Computed values

* hydroxyl-covered (0001) face of alpha-Al2O3 bearing 15.3 bridged OH groups per square nanometre, surface O atom (bonded to 2 Al, and to W of the adsorbate; 0.1 Å above the adsorbate-free surface's top heavy atom) beside the adsorbed product of the step O-H* + O-WCl4* → (O)2WCl3* + HCl (earlier: WCl5 binds at O-H and loses Cl as HCl), θ = 0.73 nm⁻²: r2SCAN ΔSCF on r2SCAN+rVV10 geometries (remark: its lab check passed, but had no case like this; the product may have lower forms) O 1s CLS in the initial-state approximation, relative to the substrate peak 1.53 eV